Simulation summary

## ordered AlP0.5As0.5 [R3m], under biaxial strain of -3% in the (0001) plane
GFN1-xTB (tight binding) results
V/N: 20.6 Å³/atom

## Zn7S4Se3 [R3m], under biaxial strain of -1.2% in the (0001) plane
PBEsol results
V/N: 20.2 Å³/atom

## Li2MnV3O8 [R3m], -0.5% uniaxial deformation along [0001]
PET-OMat-S (machine-learned potential) results
V/N: 10.8 Å³/atom

## BaCuP [P63/mmc]
PBE results
V/N: 23.8 Å³/atom